With optB88-vdW//r2SCAN+rVV10, we obtain for the reaction O-H* + MoO2Cl2 → O-MoO2Cl* + HCl at a full inhibitor layer of dichlorodimethylsilane (bound by SiMe2Cl2 + H* → SiC2H6Cl* + HCl; 2.8 per nm²), less one molecule per cell, on OH-terminated amorphous SiO2 (4.1 OH nm⁻²) (supercell area of 1.45 nm²) (remark: not checked against measurements; one patch of a glass that a learned potential made; the slab has a lower form) an apparent barrier (transition state vs. separated reactants) of 0.14 eV, an activation barrier relative to the adsorbed state of 0.90 eV, a ΔE_rxn (separated reactants → adsorbed products) of -0.34 eV and a ΔEr for non-interacting reactants going to non-interacting products of -0.10 eV. With DD-r2SCAN, we obtain for antimony incorporated on the silicon sublattice in beta-Si3N4 (net magnetization 1 μB (q = 0), 0 μB (q = -1), metastable geometry for q = 0) (remark: it has rearranged away from the named sites; one charge is never the lowest (negative U); such barriers missed their lab check, and real ones can be far lower) a Marcus barrier for hole capture in charge state -1 of 0.47 eV. Calculations on a slab model of the orthorhombic Pca21 ZrO2 (011) surface (free-standing, 6 cation layers) (c as the polar axis, 1×2 slab, 1 O²⁻ removed from the negative side and placed on the positive side in each 76 Å² cell) with HSE06 on r2SCAN+rVV10 geometries (remark: not checked against measurements; rough, as the bare film leaves this phase) yield a reaction energy per pair of charges placed on the surfaces, relative to the clean slab (negative if favourable) of 3.057 eV. Calculations on a Ga atom (neighbours O at 1.83, 1.88 and 1.88 Å; H at 1.59 Å; nearest metal Zn at 3.05 Å; 1.59 Å from the defect) at an O vacancy holding one H (charge +1; as H on metal; the missing O was bonded to 2 Ga and 2 Zn; nearest metals Ga at 1.8 Å, Ga at 2.3 Å, Zn at 2.3 Å, Zn at 2.5 Å and Zn at 3.2 Å) in a-InGaZnO (In:Ga:Zn = 1:3:6) with LAK on r2SCAN geometries (remark: such values missed their lab check; a learned potential made the glass) yield a ⁷¹Ga QCC (C_Q) of -12.0 MHz and an asymmetry parameter of the nuclear quadrupole interaction of 0.69. Calculations on P6_3mc GaN ((0001) film, -1% biaxial strain, homogeneous polarization switching via the h-BN-like structure) with RPA@r2SCAN on r2SCAN+rVV10 geometries (remark: not checked against measurements) yield a polarization reversal barrier of 656.4 meV per formula unit. Calculations on gaseous Ru(EtCp)⁺ (singlet, cation of: (ethylcyclopentadienyl)ruthenium) with ωB97X-D3(BJ) yield a min. Ru-C distance (centre to ligand) of 2.085 Å and a center-to-ligand d_max(Ru–C) of 2.095 Å. Calculations on V_N at a (11-20) 180° domain wall in wurtzite AlN (armchair IDB, q = +1, 1 defect per 107 Å² of wall, rigid planar wall motion) with PBEsol on r2SCAN+rVV10 geometries (remark: not checked against measurements; uncorrected for its images' field, which can attract the wall) yield a barrier to the wall stepping through the defect in the more favorable direction of 1.669 eV, an activation energy for the domain wall to step through the defect (harder direction) of 1.669 eV, an overall migration barrier of the domain wall past the defect in the easier direction of 2.091 eV and a largest overall uphill energy for the domain wall to get past the defect, harder of the two directions of 2.107 eV. With HSE06, we obtain for the complex formed by magnesium incorporated on the hafnium sublattice and interstitial hydrogen in m-HfO2 (most stable geometry for each charge state) (remark: not checked against measurements) a relaxation volume ΔV_rel of the -1 charge state, Fermi energy at the valence band edge of 1.1 Å3, a relaxation volume (charge state -1, electron reservoir at the CBM) of 1.0 Å3, a ∂E^f/∂ε_biax, (001) plane, tensile ε > 0, q = -1, EF = VBM of -38 meV/% and a rate of change of formation energy with axial tensile strain, stress applied along [100] only, charge -1, electron chemical potential at the valence band maximum of -63 meV/%.